Crystal & System & Method & Remark & ΔE$_{rxn}$ (species adsorbed separately) [eV] \\
\hline
splitting of surface-bound N$_2$H$_4$ into 2 surface-bound NH$_2$ fragments on molybdenum(110) with a pre-existing oxygen coverage of 10.7 atoms per nm² & simulation cell of 1.12 nm² in the surface plane & optB88-vdW//rev-vdW-DF2 & not checked against measurements; the layer has a lower arrangement that the search missed & -2.28 \\
Langmuir–Hinshelwood step cyclo[C(C(CH)(CH$_2$))CH(O)CHC(C)CHCH](a) + O(a) → cyclo[C(C(C)(CH$_2$))CH(O)CHC(C)CHCH](a) + OH(a) over Ru(0001) & - & optB88-vdW//rev-vdW-DF2 & not checked against measurements & 0.49 \\